According to r2SCAN-D4//rev-vdW-DF2, solid Ta(C7H7)(C5H4Me) (C7H7 has SMILES C1=CC=C[CH-]C=C1) (molecular crystal, space group P21/c, 4 formula units per primitive cell) (remark: the same calculation in rev-vdW-DF2 missed its lab check on differences between like compounds) has an E_sub (no ZPE or thermal corrections) of 93.4 kJ/mol, an enthalpy of sublimation at 298 K, estimated as the static sublimation energy minus 2RT of 88.4 kJ/mol and a D4 dispersion correction to the static sublimation energy of 55.1 kJ/mol.
According to rev-vdW-DF2, the sublimation 1/2 Al2(NHtBu)2(NMe2)4(s) → AlC8H22N3(g) (molecular crystal, space group P21/c, Z = 2 in the primitive cell) (remark: this method missed its lab check on differences between like compounds; this functional's sublimation energies depend on the pseudopotentials) has an E_sub (no ZPE or thermal corrections) of 186.7 kJ/mol and an enthalpy of sublimation at 298 K, estimated as the static sublimation energy minus 2RT of 181.7 kJ/mol.
At the PBE0-D4//rev-vdW-DF2 level, the sublimation Nb2Cl10(s) → Nb2Cl10(g) (molecular crystal, space group P21/c, 2 formula units per primitive cell) (remark: the same calculation in rev-vdW-DF2 missed its lab check on differences between like compounds) shows an E_sub (no ZPE or thermal corrections) of 106.5 kJ/mol, a ΔH_subl at T = 298 K of 101.5 kJ/mol and a D4 dispersion correction to the static sublimation energy of 127.4 kJ/mol.
At the PBE0-D4//rev-vdW-DF2 level, the sublimation 1/2 Al2(C12H27O4Si)2(Me)4(s) → AlC14H33O4Si(g) (C12H27O4Si has SMILES CC(C)(C)O[Si]([O-])(OC(C)(C)C)OC(C)(C)C) (molecular crystal, space group Pnn2, 2 formula units per primitive cell) (remark: the same calculation in rev-vdW-DF2 missed its lab check on differences between like compounds) shows an E_sub (no ZPE or thermal corrections) of 153.3 kJ/mol and an enthalpy of sublimation at 298 K, estimated as the static sublimation energy minus 2RT of 148.4 kJ/mol.
According to r2SCAN+rVV10//rev-vdW-DF2, the sublimation 2 In(C4H7)3(s) → In2C24H42(g) (C4H7 has SMILES C=C([CH2-])C) (P21/c chain phase, primitive cell of 4 formula units) (remark: the same calculation in rev-vdW-DF2 missed its lab check on differences between like compounds) has an E_sub (no ZPE or thermal corrections) of 207.3 kJ/mol and an enthalpy of sublimation at 298 K, estimated as the static sublimation energy minus 2RT of 202.3 kJ/mol.
According to rev-vdW-DF2, the sublimation 1/2 Ga2(dmae)2Cl4(s) → GaC4Cl2H10NO(g) (molecular crystal, space group P21/c, Z = 2 in the primitive cell) (remark: this method missed its lab check on differences between like compounds; this functional's sublimation energies depend on the pseudopotentials) has an E_sub (no ZPE or thermal corrections) of 140.0 kJ/mol and a ΔH_subl at T = 298 K of 133.5 kJ/mol.
According to r2SCAN-D4//rev-vdW-DF2, solid Mo(iPr-guan)(C3H7N)Cl3 (C3H7N has SMILES CC(C)[N-2]) (ordered model of a disordered molecular solid, space group P1̄, 2 formula units in the primitive cell, assumed isostructural with the tungsten analog) (remark: the same calculation in rev-vdW-DF2 missed its lab check on differences between like compounds) has an E_sub (no ZPE or thermal corrections) of 131.4 kJ/mol, an enthalpy of sublimation at 298 K, estimated as the static sublimation energy minus 2RT of 126.5 kJ/mol and a D4 dispersion correction to the static sublimation energy of 71.9 kJ/mol.
At the PBE0-D4//rev-vdW-DF2 level, solid C5H10Ge (SMILES C#[C][Ge]([CH3])([CH3])[CH3]) (molecular crystal, space group P21, 6 formula units per primitive cell, hypothetical packing copied from the Si analogue) (remark: the same calculation in rev-vdW-DF2 missed its lab check on differences between like compounds) shows an E_sub (no ZPE or thermal corrections) of 54.5 kJ/mol, an enthalpy of sublimation at 298 K, estimated as the static sublimation energy minus 2RT of 49.5 kJ/mol and a D4 dispersion correction to the static sublimation energy of 53.8 kJ/mol.
According to r2SCAN-D4//rev-vdW-DF2, solid Mn(SiCl3)(CO)5 (molecular crystal, space group P21/c, 8 formula units per primitive cell) (remark: the same calculation in rev-vdW-DF2 missed its lab check on differences between like compounds) has an E_sub (no ZPE or thermal corrections) of 88.0 kJ/mol, a ΔH_subl at T = 298 K of 82.0 kJ/mol and a D4 dispersion correction to the static sublimation energy of 54.1 kJ/mol.
At the r2SCAN+rVV10//rev-vdW-DF2 level, the sublimation Cu3(C5HF6N2)3(s) → Cu3(C5HF6N2)3(g) (C5HF6N2 has SMILES FC(F)(F)c1cc(C(F)(F)F)[n-]n1) (molecular crystal, space group P-1, 2 formula units per primitive cell) (remark: the same calculation in rev-vdW-DF2 missed its lab check on differences between like compounds) shows an E_sub (no ZPE or thermal corrections) of 195.8 kJ/mol and a ΔH_subl at T = 298 K of 191.0 kJ/mol.
At the r2SCAN-D4//rev-vdW-DF2 level, solid Ba(C13H22N)2 (C13H22N has SMILES Cc1c(C)c(CCN(C)C)[c-](C)c1C) (molecular crystal, space group R3̄c, Z = 6 in the primitive cell) (remark: the same calculation in rev-vdW-DF2 missed its lab check on differences between like compounds) shows an E_sub (no ZPE or thermal corrections) of 145.9 kJ/mol, an enthalpy of sublimation at 298 K, estimated as the static sublimation energy minus 2RT of 140.9 kJ/mol and a D4 dispersion correction to the static sublimation energy of 88.9 kJ/mol.
According to r2SCAN-D4//rev-vdW-DF2, solid Al(iPr-guan)3 (hypothetical molecular crystal, P1̄, primitive cell containing 2 f.u., structure prototype: the In analog) (remark: the same calculation in rev-vdW-DF2 missed its lab check on differences between like compounds) has an E_sub (no ZPE or thermal corrections) of 130.4 kJ/mol, a ΔH_subl at T = 298 K of 126.9 kJ/mol and a D4 dispersion correction to the static sublimation energy of 97.1 kJ/mol.
At the rev-vdW-DF2 level, the sublimation 1/3 Al3(C4H9O)3Cl6(s) → AlC4Cl2H9O(g) (C4H9O has SMILES CCCC[O-]) (molecular solid, space group P1̄, 4 f.u. per primitive cell, ordered approximation to the disordered crystal) (remark: this method missed its lab check on differences between like compounds; this functional's sublimation energies depend on the pseudopotentials) shows an E_sub (no ZPE or thermal corrections) of 214.8 kJ/mol and an enthalpy of sublimation at 298 K, estimated as the static sublimation energy minus 2RT of 209.9 kJ/mol.
At the r2SCAN-D4//rev-vdW-DF2 level, solid Fe(C6H5O)(C5H5) (C6H5O has SMILES [O-]C=C1C=CC=C1) (molecular solid, SG P212121, 4 f.u./primitive cell) (remark: the same calculation in rev-vdW-DF2 missed its lab check on differences between like compounds) shows an E_sub (no ZPE or thermal corrections) of 91.9 kJ/mol, a ΔH_subl at T = 298 K of 85.7 kJ/mol and a D4 dispersion correction to the static sublimation energy of 50.7 kJ/mol.
At the rev-vdW-DF2 level, solid Si12H12O18 (SMILES O1[SiH]2O[SiH]3O[SiH]4O[SiH]1O[SiH]1O[SiH](O2)O[SiH]2O[SiH]5O[SiH](O[SiH](O2)O3)O[SiH](O[SiH](O5)O1)O4) (molecular solid, SG Pbca, 8 f.u./cell) (remark: this method missed its lab check on differences between like compounds; this functional's sublimation energies depend on the pseudopotentials) shows an E_sub (no ZPE or thermal corrections) of 138.4 kJ/mol, an enthalpy of sublimation at 298 K, estimated as the static sublimation energy minus 2RT of 133.4 kJ/mol, a rigid-molecule static sublimation energy (in-crystal molecular geometry) of 144.5 kJ/mol and a molecular relaxation energy (gas-phase minimum minus isolated molecule at its crystal geometry) of -6.1 kJ/mol.
According to r2SCAN+rVV10//rev-vdW-DF2, solid Mo(C8H11N)(CO)3 (C8H11N has SMILES CN(C)c1ccccc1) (hypothetical molecular crystal, P1̄, primitive cell containing 4 f.u., structure prototype: the Cr analog) (remark: the same calculation in rev-vdW-DF2 missed its lab check on differences between like compounds) has an E_sub (no ZPE or thermal corrections) of 135.9 kJ/mol and an enthalpy of sublimation at 298 K, estimated as the static sublimation energy minus 2RT of 130.9 kJ/mol.